First-principles data

formula  space group  case  method  remark  ΔE_sub [eV]
Ag2HgGeSTe3  No. 8  P dopant on a S site (PS), 1 in 4  r2SCAN meta-GGA  -  1.14
Ba3W2O9  No. 167  Na dopant on a Ba site (NaBa), 1 in 6  HSE06 hybrid DFT  -  5.27
PdAl2  No. 62  Ga dopant on an Al site (GaAl) (10-fold site), 1 in 16  PET-OMat-S (machine-learned potential)  -  0.26
TiV7  No. 166  Mo dopant on a Ti site (Mo_{Ti}), 1 in 4  r2SCAN meta-GGA  doubtful: it includes the strain energy of another functional's geometry  -0.76